Calculated properties

Sc4Ge2Sb (space group I-42d), arsenic at the antimony position, substitution level 1/4 by r²SCAN → substitution energy -0.8 eV
Sr2LaTaO6 (space group P2_1/c), scandium at the lanthanum position, substitution level 1/4 by PET-OMat-S+D3(BJ) (machine-learned potential) → substitution energy -0.5 eV
Gd3InO6 (space group Cmc2_1), tin at the indium position, substitution level 1/4 by BEEF-vdW (remark: doubtful: it includes the strain energy of another functional's geometry) → substitution energy 0.8 eV
La2Sn2O7 pyrochlore, bromine at the oxygen position (next to 4 La), substitution level 1/28 by DFT-LDA (remark: doubtful: it includes the strain energy of another functional's geometry) → substitution energy 8.7 eV